Calculated properties

Calculations on ScAsS3 (Pnma) with r2SCAN+rVV10 yield an effective mass of electrons of 0.53 m_e. Calculations on Ag2RhMg8 (Immm) with DFT (r2SCAN) yield a bare conduction-electron plasma energy E_p of 5.38 eV, an unscreened plasma energy (minimum over polarisation directions) of 4.19 eV, an energy of the lowest plasmon mode of 11.15 eV, a plasmonic figure of merit −ε′/ε″ at 633 nm of 0.29, an opaque-surface solar absorptance α_sol of 28 % and a visible light transmittance of a 10 nm film of 22 %.